First-principles data

O7 Pb1 Ti3 in P2₁/m; evGW0@PBEsol; lowest photon energy hν with α ≥ 10 μm⁻¹ 5.349 eV; reflectance (589 nm) 14.72 %; RI at 589 nm 2.245; k (589 nm) 0.000; RI at 193 nm 3.088; k (193 nm) 1.324
HfTiN2 in R-3m; DFT (PBEsol); D(E) averaged from about 0.2 eV below to about 0.2 eV above EF 0.386 states/eV per atom; average vF 6.709 10⁵ m/s
Co3 Ga2 Mn1 in Cmmm; hybrid DFT (HSE06); maximum atom-resolved spin moment 3.808 μ_B
Sc3NiC4 in Immm, (100) surface, 3.4 Å film; hybrid DFT (HSE06) (remark: doubtful: it includes the strain energy of another functional's geometry); surface energy σ 1.9 J m⁻²
Mo1 Pd1 Pt1 in Imm2; EAM (force field); atomic volume 15 Å3/atom
As1 In2 Sb1 in I4̄2d; DFT (PBEsol); G_VRH 23.21 GPa; Young's modulus (Voigt–Reuss–Hill average) 60.08 GPa; C11 69.37 GPa; C12 38.34 GPa; C13 38.57 GPa; C33 68.08 GPa
Al4 Ir5 Zn1 in P4/mmm; DFT (r2SCAN); D(E) averaged from about 0.4 eV below to about 0.4 eV above EF 0.144 states/eV per atom
Au1 Mg6 Zn1 in C2/m; DFT (r2SCAN); D(E) averaged from about 0.4 eV below to about 0.4 eV above EF 0.313 states/eV per atom
TiRh4Zn2Ga in P4/mmm, neutral Zn vacancy (site 2 of 2), 32-atom cell, from the pure elements; DFT (r2SCAN); E_form 2.7 eV
Al10 Co8 Cu1 Ir1 in P2/m; DFT (PBEsol); ΔHf -0.6 eV per atom
monoclinic Cu₂GeS₃ in Cc; r2SCAN+D3(BJ)-ATM; atomic volume 18 Å3/atom
Nb5 O1 Pt3 in P6₃/mcm; DFT (r2SCAN); D(E) averaged from about 0.4 eV below to about 0.4 eV above EF 0.696 states/eV per atom
Cu1 O1 P1 U1(100) slab in P4/nmm, 3.7 Å film; hybrid DFT (HSE06) (remark: doubtful); theoretical band gap 0.7 eV
Cd6 S2 Se3 Te1 in P31m; hybrid DFT (HSE06); theoretical largest eigenvalue gap in the neighborhood of the Fermi level 1.817 eV; theoretical energy gap between occupied and unoccupied states 1.817 eV
Al3 Co2 Ni1(112̄0) slab in P3m1, 8.1 Å film; DFT (r2SCAN) (remark: doubtful); surface energy σ 1.6 J m⁻²
Bi4 P1 Sc5 in Immm; PET-OMat-S (machine-learned potential); ΔHf -0.8 eV per atom